## Ga2CoTi2 (space group I41/amd)
r²SCAN results
elastic shear modulus: 78.6 GPa
Young's modulus E: 199 GPa
Poisson ratio: 0.26
ρ: 6.48 g/cm³
B: 140 GPa
A^U: 0.03

## Mn4WHf (space group F-43m)
r²SCAN results
elastic shear modulus: 89.7 GPa
Young's modulus E: 213 GPa
Poisson ratio: 0.19
ρ: 11 g/cm³
B: 115 GPa
A^U: 0.02

## Al3Ga (space group Pmmm)
r²SCAN results
elastic shear modulus: 24.9 GPa
Young's modulus E: 67.9 GPa
Poisson ratio: 0.36
ρ: 3.87 g/cm³
B: 83.2 GPa
A^U: 0.34

## C15H15Br2Cu2N3O3 (space group P-1)
r2SCAN+rVV10 results
elastic shear modulus: 8.0 GPa
Young's modulus E: 20.6 GPa
Poisson ratio: 0.29
ρ: 2.33 g/cm³
B: 14.8 GPa
A^U: 3.0

## PtRhW2 (space group Pmm2)
r²SCAN results
elastic shear modulus: 172 GPa
Young's modulus E: 439 GPa
Poisson ratio: 0.27
ρ: 18.5 g/cm³
B: 320 GPa
A^U: 0.15

## Bi2PrLi3 (space group P-3m1)
r²SCAN results
elastic shear modulus: 30.2 GPa
Young's modulus E: 72.5 GPa
Poisson ratio: 0.20
ρ: 6.68 g/cm³
B: 39.9 GPa
A^U: 1.1

## Sr2Ag4Zn5 (space group Fmmm)
r²SCAN results
elastic shear modulus: 22.2 GPa
Young's modulus E: 59.3 GPa
Poisson ratio: 0.34
ρ: 6.77 g/cm³
B: 59.3 GPa
A^U: 0.44

## Eu-123 (Cu3EuBa2O7)
r²SCAN results
elastic shear modulus: 63.9 GPa
Young's modulus E: 164 GPa
Poisson ratio: 0.28
ρ: 6.95 g/cm³
B: 120 GPa
A^U: 0.39